DFT results

Task: estimate the SevenNet-0+D3(BJ) (machine-learned potential) result for NaPdO$_6$Br in P312.
Answer: bulk modulus 49 GPa